amorphous InGaZnO4, O atom (bonded to 2 Ga and 1 Zn; 3.53 Å from the defect) at interstitial H (charge -1; as H on metal; nearest metals Zn at 1.6 Å, Ga at 1.7 Å, Zn at 3.0 Å, Zn at 3.2 Å and Ga at 3.3 Å) by HSE06 on r2SCAN geometries (remark: such values missed their lab check; a learned potential made the glass; usually not the lowest form at this charge) -> ¹⁷O quadrupole coupling constant (C_Q) 4.27 MHz
amorphous In-Ga oxide (In:Ga = 1:2), O atom (neighbours Ga at 1.81 Å (which has 4 O), In at 2.10 Å (6 O), In at 2.11 Å (6 O); 3.83 Å from the defect) at an O vacancy (charge +2; the missing O was bonded to 1 In and 2 Ga; nearest metals Ga at 1.8 Å, Ga at 2.2 Å, In at 2.7 Å, Ga at 3.5 Å and Ga at 3.5 Å) by r2SCAN (remark: such values missed their lab check; a learned potential made the glass; includes a lasting rearrangement of the glass) -> ¹⁷O quadrupole coupling constant (C_Q) 5.93 MHz, electric-field-gradient (EFG) asymmetry η 0.56
In-Ga-Zn oxide (amorphous, 2:1:1 metal atomic ratio), O atom (bonded to 4 In; 2.67 Å from the defect) at interstitial H (charge -1; as H on metal; nearest metals In at 1.8 Å, Zn at 2.0 Å, In at 2.8 Å, In at 2.9 Å and Ga at 2.9 Å) by r2SCAN (remark: such values missed their lab check; a learned potential made the glass; usually not the lowest form at this charge) -> ¹⁷O quadrupole coupling constant (C_Q) -0.99 MHz, electric-field-gradient (EFG) asymmetry η 0.43
In-Ga-Zn oxide (amorphous, 1:1:2 metal atomic ratio), O atom (bonded to 1 In, 1 Ga and 2 Zn at 2.06 to 2.14 Å), quenched sample no. 3, free of defects by r2SCAN with semicore states (remark: such values missed their lab check; a learned potential made the glass) -> ¹⁷O quadrupole coupling constant (C_Q) 1.67 MHz
In-Ga-Zn oxide (amorphous, 4:2:3 metal atomic ratio), O atom (bonded to 3 In and 1 Zn at 2.05 to 2.38 Å), quenched sample no. 4, free of defects by r2SCAN with semicore states (remark: such values missed their lab check; a learned potential made the glass) -> ¹⁷O quadrupole coupling constant (C_Q) 2.17 MHz